First-principles data

We ran MS2 on LaB6 (Pm-3m) (-1.5% biaxial strain in the (001) plane) and found that its computed E_g is 0.00 eV.

We ran GW (G0W0@PBE) on GaAlN2 (P3m1) and found that its computed E_g is 4.10 eV.

We ran GW (G0W0@PBE) on SeTe (P3_221) and found that its computed E_g is 0.39 eV. In experiments on Se0.5Te0.5 (alloy, P3121), the optical gap is 0.75 eV (approximate, nominal composition, optical absorption).

We ran LDA (VWN) on indium monosulfide (C2/m) (+1% (010) biaxial strain) and found that its computed E_g is 0.56 eV. Measurements on unstrained InS (β, orthorhombic, Pnnm) find a band gap of 2.07 eV (indirect).

We ran GW (G0W0@PBE) on NNaSn (P6_3mc) (-2% axial strain in the [0001] direction) and found that its computed E_g is 1.66 eV.

We ran SCAN on GaScO3 (R3c) and found that its computed E_g is 4.12 eV.

We ran DFT (r2SCAN) on Co4Fe7Ni3 (P4/mmm) (-2.25% axial strain in the [001] direction) and found that its computed E_g is 0.00 eV.

We ran HSE06@PBE on silicon nitride (Fd-3m) (constrained to the Ge3N4 lattice) and found that its computed E_g is 3.94 eV. Experiment gives unstrained Si3N4 (amorphous) a band gap of 5.0 eV (stoichiometric).

We ran hybrid DFT (HSE06) on HfPt2S8Ti (C2/m) and found that its computed E_g is 1.14 eV.

When NiPdPt2Si4 (Pm) (at 2 GPa) is calculated with PBEsol+SOC, the computed E_g is 0.00 eV.

When MoNiTiW (F-43m) is calculated with LAK, the computed E_g is 0.00 eV.

We ran WC on InGaAsP (Cm) (remark: doubtful: the gap is so narrow that the bands may be crossed or inverted) and found that its computed E_g is 0.13 eV.